Computed values

| Formula | Space group | Case | Method | Remark | Result |
|---|---|---|---|---|---|
| AlB2-type YB2 | - | - | HSE06 | - | density of states within about 0.4 eV of the Fermi level 0.239 states/eV per atom |
| YCo | No. 11 | - | r²SCAN | - | density of states within about 0.4 eV of the Fermi level 1.055 states/eV per atom |
| Sc3CoAl4 | No. 229 | - | r²SCAN | - | density of states within about 0.4 eV of the Fermi level 0.777 states/eV per atom; spin polarisation near the Fermi level -35.90 %; largest spin moment on one atom 1.923 μB |
| FePt4 | C2/m | - | PBEsol | - | density of states within about 0.4 eV of the Fermi level 1.106 states/eV per atom; spin polarisation near the Fermi level -2.95 %; largest spin moment on one atom 2.952 μB |
| La6N4SO | No. 12 | - | HSE06 | - | density of states within about 0.4 eV of the Fermi level 0.198 states/eV per atom |
| Cd2Pd3Si | No. 166 | - | optB88-vdW | - | density of states within about 0.4 eV of the Fermi level 0.296 states/eV per atom |
| TiIr2Sn | No. 139 | - | PBEsol | - | density of states within about 0.4 eV of the Fermi level 0.489 states/eV per atom; highest zone-centre vibration of the computed cell 304.7 cm⁻¹ |
| Sr3Li | No. 221 | - | SCAN | - | density of states within about 0.4 eV of the Fermi level 1.027 states/eV per atom |
| TaCoNi | No. 74 | - | LDA | - | density of states within about 0.4 eV of the Fermi level 1.236 states/eV per atom |
| TiCrSe2 | P-31m | - | PBEsol | doubtful | density of states within about 0.4 eV of the Fermi level 0.726 states/eV per atom; spin polarisation near the Fermi level -3.10 %; largest spin moment on one atom 3.056 μB |
| TaNb5S6 | P-31m | +3% biaxial strain in the (0001) plane | r²SCAN | - | density of states within about 0.4 eV of the Fermi level 0.617 states/eV per atom; mean in-plane stress, positive in tension 8.082 GPa |
| NiAs-type NbS | No. 194 | - | rSCAN | - | density of states within about 0.4 eV of the Fermi level 0.606 states/eV per atom |
| B19 AuCd | Pmma | - | HSE06 | - | density of states within about 0.4 eV of the Fermi level 0.255 states/eV per atom; highest zone-centre vibration of the computed cell 144.1 cm⁻¹ |
| Ca2LaSe3 | No. 12 | - | HSE06 | - | density of states within about 0.4 eV of the Fermi level 0.220 states/eV per atom |
| MgInZr8Ag2 | No. 139 | - | r2SCAN+SOC | - | density of states within about 0.4 eV of the Fermi level 0.801 states/eV per atom |
| ordered Zr4Al0.5In0.5 | No. 83 | - | optB88-vdW | - | density of states within about 0.4 eV of the Fermi level 1.104 states/eV per atom |